Computed values

Task: estimate the HSE result for Ti₈O₁₃ (R-3, No. 148).
Answer: calculated least direct gap 1.68 eV, density 3.93 g/cm³ and energy above competing phases 38 meV/atom

Task: estimate the r²SCAN+rVV10 result for xenotime YPO₄.
Answer: energy of formation -3.4 eV/atom

Task: estimate the HSE06+D3 result for MgZn₂S₃ (Cmc2₁, No. 36).
Answer: volume 20 Å³/atom

Q: What does r²SCANh give for Ca₁₆MnSn₁₅O₄₈ (P-1, No. 2)?
A: The calculated band gap is 3.6 eV.